NbHf (space group P2_1/m), in the TaNb lattice
functional: vdW-DF
density of states within about 0.2 eV of the Fermi level: 1.377 states/eV per atom
mean Fermi velocity: 3.198 10⁵ m/s

CdSnO3 (space group Pnma)
functional: PBE+rVV10L
remark: doubtful: it includes the strain energy of another functional's geometry
energy relative to the C2/m structure: -81.24 meV/atom

GaTh (space group Cmcm)
functional: PBEsol
computed band gap: 0.0 eV

Zn6AuNi5 (space group Pmmm), under biaxial strain of +3% in the (100) plane
functional: PBEsol
lattice constant a: 3.227 Å
lattice constant b: 5.516 Å
lattice constant c: 8.277 Å
density: 9.949 g/cm³
mean distance to the nearest neighbour: 2.501 Å
shortest distance from Zn to its first shell of neighbours: 2.469 Å